DFT results

Calculations on Ti3S4Te2 (space group C2/m) with rVV10 yield a unit-cell edge length a of 15.02 Å, a lattice parameter b of 3.507 Å, a length of lattice vector c of 8.567 Å, a volumetric mass density of 4.118 g/cm^3, an average nearest-neighbor distance ⟨dNN⟩ of 2.479 Å and a ∠(a, c) of the conventional cell of 109.6 degrees.